* zinc-blende GaAs in F-43m, Sn on Ga's site next to interstitial H, charge 0, atom: Sn with 1 H at 1.83 Å and 4 As at 2.59 to 2.83 Å, part of the defect: PBEsol ΔSCF on r²SCAN geometries (remark: such values missed their lab check, which had only other elements; one k-point can split like atoms by about 0.3 eV) Sn 3d binding energy minus that of tin substituting for gallium in charge state +1 -0.68 eV
* wurtzite GaN in P63mc, In on Ga's site next to Sn on Ga's site, charge +1, atom: Sn with 4 N at 2.04 to 2.05 Å, part of the defect: HSE06 ΔSCF on r²SCAN geometries (remark: such values missed their lab check, which had only other elements) Sn 3d binding energy minus that of tin substituting for gallium in charge state +1 -0.04 eV
* zinc blende InP in F-43m, pair made of a Sn dopant on an In site and a C dopant on a P site, charge 0, atom: Sn with 1 C at 2.18 Å and 3 P at 2.57 Å, part of the defect: HSE06 ΔSCF on r²SCAN geometries (remark: such values missed their lab check, which had only other elements; one k-point can split like atoms by about 0.3 eV) Sn 3d binding energy minus that of tin substituting for indium in charge state +1 -0.45 eV
* amorphous Al2O3 on SnO(001), Sn atom (bonded to 4 O at 2.06 to 2.14 Å and 1 Al at 2.66 Å; 1.9 Å from the defect's centre; 2.0 Å into the SnO from the interface) at a regular Sn-Al bond with added H (charge +1; 0.3 Å into the SnO from the interface) in a stack: r²SCAN ΔSCF on HSE06+D3(BJ) geometries (remark: atoms' shifts narrowly missed their lab check; one small model of the interface; the passivant doesn't stay bonded at the defect; the named bond stays whole, and another breaks) defect-induced shift in the Sn 3d binding energy of the same atom 0.10 eV